Simulation summary

the reaction Ru(PhEt)(chd)(g) + 14 HCOOH(g) → Ru(s) + 28 CO(g) + 23 H2(g), PhEt: ethylbenzene, chd: 1,3-cyclohexadiene
functional: ωB97M(2) with measured sublimation enthalpies
remark: the same calculation in ωB97M-V missed its lab check
reaction enthalpy at 298 K: 21.71 eV

reaction Ni(CH2CHCH2)Cp(g) + 2 SiH4(g) → NiSi2(s) + 8/5 CpH(g) + 21/5 H2(g)
functional: ωB97M-V with measured sublimation enthalpies and rev-vdW-DF2's formation energy of the solid
remark: this method missed its lab check
reaction enthalpy at 298 K: -2.25 eV

reaction Al(CH3CH(CH2)CH3)3(g) + CoH(PF3)4(g) → CoAl(s) + 3 CH3C(CH2)CH3(g) + 4 PF3(g) + 2 H2(g)
functional: ωB97M-V with measured sublimation enthalpies and rev-vdW-DF2's formation energy of the solid
remark: this method missed its lab check
reaction enthalpy at 298 K: 1.68 eV

reaction 6 Zn(C2H5)2(g) + 2 MoOF4(g) → Mo(s) + MoO2F2(g) + 6 Zn(C2H5)F(g) + 3 C2H4(g) + 3 C2H6(g)
functional: ωB97M-V with measured sublimation enthalpies
remark: this method missed its lab check
reaction enthalpy at 298 K: -2.51 eV

reaction Ni(Me-amd)2(g) + 2 Al(C2H5)3(g) → Ni(s) + 2 Al(Me-amd)(C2H5)2(g) + C2H4(g) + C2H6(g), Me-amd: N,N'-dimethylacetamidinate
functional: ωB97M-V with measured sublimation enthalpies
remark: this method missed its lab check
reaction enthalpy at 298 K: -4.30 eV

the reaction Co(iPr-dad)2(g) + 2 SiH2I2(g) → CoSi2(s) + 3 CH3CCH(g) + 2 CH3CN(g) + 1/2 C2H4(g) + 2 HCN(g) + 5 H2(g) + 4 HI(g), iPr-dad: 1,4-diisopropyl-1,4-diazabutadiene
functional: ωB97M(2) with measured sublimation enthalpies and rev-vdW-DF2's formation energy of the solid
remark: the same calculation in ωB97M-V missed its lab check
reaction enthalpy at 298 K: 11.60 eV

reaction TaF5(g) + 39/4 SiH2Cl2(g) → TaSi2(s) + 5/4 SiF4(g) + 13/2 SiHCl3(g) + 13/2 H2(g)
functional: CCSD(T) with measured sublimation enthalpies and rev-vdW-DF2's formation energy of the solid
reaction enthalpy at 298 K: -3.94 eV

reaction IrCp(CO)2(g) + 1/2 CH3CH(CH3)OH(g) → Ir(s) + CpH(g) + 1/2 CH3C(CH2)OH(g) + 2 CO(g)
functional: ωB97M-V with measured sublimation enthalpies
remark: this method missed its lab check
reaction enthalpy at 298 K: 1.26 eV

reaction 7 Al(CH3CH(CH2)CH3)3(g) + TiCl4(g) → Al3Ti(s) + 4 Al(CH3CH(CH2)CH3)2Cl(g) + 13 CH3C(CH2)CH3(g) + 13/2 H2(g)
functional: CCSD(T) with measured sublimation enthalpies and rev-vdW-DF2's formation energy of the solid
reaction enthalpy at 298 K: 5.95 eV

reaction Rh(Me-amd)(CO)2(g) + 13/2 H2O2(g) → Rh(s) + 4 CO2(g) + 2 HCN(g) + 3 H2(g) + 7 H2O(g), Me-amd: N,N'-dimethylacetamidinate
functional: CCSD(T) with measured sublimation enthalpies
reaction enthalpy at 298 K: -19.65 eV

the reaction 2 Ru(acac)2(CO)2(g) + 8 H2(g) + 3 SiH4(g) → Ru2Si3(s) + 10 C2H4(g) + 4 CO(g) + 8 H2O(g), acac: acetylacetonate
functional: ωB97M(2) with measured sublimation enthalpies and rev-vdW-DF2's formation energy of the solid
remark: the same calculation in ωB97M-V missed its lab check
reaction enthalpy at 298 K: 0.89 eV

reaction Ti(CH3)2Cp2(g) + Si2H6(g) → TiSi2(s) + 2 CpH(g) + C2H4(g) + 3 H2(g)
functional: CCSD(T) with measured sublimation enthalpies and rev-vdW-DF2's formation energy of the solid
reaction enthalpy at 298 K: 0.49 eV

reaction 3 MoH2Cp2(g) + SiCl4(g) + 8 H2(g) → Mo3Si(s) + 3 CpH(g) + 15/2 C2H4(g) + 4 HCl(g)
functional: CCSD(T) with measured sublimation enthalpies and rev-vdW-DF2's formation energy of the solid
reaction enthalpy at 298 K: 1.22 eV

reaction 3 RhCl(PF3)2(g) + 11/2 SiH3N(CH3)2(g) → Rh3Si4(s) + 6 PF3(g) + 11/2 CH3NCH2(g) + 3/2 SiCl2(g) + 11 H2(g)
functional: ωB97M(2) with measured sublimation enthalpies and rev-vdW-DF2's formation energy of the solid
remark: the same calculation in ωB97M-V missed its lab check
reaction enthalpy at 298 K: 1.49 eV

reaction Ni(iPr-dad)2(g) + 1/2 Si2H6(g) → NiSi(s) + 10/3 CH3CHCH2(g) + 2 CH3CN(g) + 2 HCN(g) + 7/2 H2(g), iPr-dad: 1,4-diisopropyl-1,4-diazabutadiene
functional: ωB97M-V with measured sublimation enthalpies and rev-vdW-DF2's formation energy of the solid
remark: this method missed its lab check
reaction enthalpy at 298 K: 3.61 eV

reaction Rh(C2H4)2Cp(g) + 2 Al(C2H5)3(g) → RhAl(s) + Al(C2H5)2Cp(g) + 5 C2H4(g) + C2H6(g) + H2(g)
functional: ωB97M(2) with measured sublimation enthalpies and rev-vdW-DF2's formation energy of the solid
remark: the same calculation in ωB97M-V missed its lab check
reaction enthalpy at 298 K: -0.21 eV

reaction 3 Ir(acac)(CO)2(g) + SiHCl3(g) + H2(g) → Ir3Si(s) + 3 CH3C(O)CHCCH2(g) + 3/2 CO2(g) + 9/2 CO(g) + 3 HCl(g) + 3/2 H2O(g), acac: acetylacetonate
functional: CCSD(T) with measured sublimation enthalpies and rev-vdW-DF2's formation energy of the solid
reaction enthalpy at 298 K: 7.52 eV

IrH(PF3)4(g) + 1/3 Si3H8(g) → IrSi(s) + 4 PF3(g) + 11/6 H2(g)
functional: ωB97M-V with measured sublimation enthalpies and rev-vdW-DF2's formation energy of the solid
remark: this method missed its lab check
reaction enthalpy at 298 K: 0.79 eV

reaction Mo((CH3)3CN)2(N(CH3)2)2(g) + 6 SiH2Cl2(g) → MoSi2(s) + 2 CH3C(CH2)CH3(g) + 4 SiHCl3(g) + 2 CH3NCH2(g) + 6 H2(g) + N2(g)
functional: ωB97M-V with measured sublimation enthalpies and rev-vdW-DF2's formation energy of the solid
remark: this method missed its lab check
reaction enthalpy at 298 K: -0.22 eV

reaction Ni(iPr-dad)2(g) + 6 Al(CH3)2Cl(g) → NiAl3(s) + 3 Al(CH3)Cl2(g) + 6 CH3CCH(g) + 3/2 C2H2(g) + 4 HCN(g) + 14 H2(g), iPr-dad: 1,4-diisopropyl-1,4-diazabutadiene
functional: ωB97M-V with measured sublimation enthalpies and rev-vdW-DF2's formation energy of the solid
remark: this method missed its lab check
reaction enthalpy at 298 K: 22.41 eV

reaction 11/2 [Al(N(CH3)2)3]2(g) + RuF5(g) → RuAl6(s) + 5 Al(N(CH3)2)2F(g) + 23/2 HN(CH3)2(g) + 23/2 CH3NCH2(g)
functional: ωB97M(2) with measured sublimation enthalpies and rev-vdW-DF2's formation energy of the solid
remark: the same calculation in ωB97M-V missed its lab check
reaction enthalpy at 298 K: 16.61 eV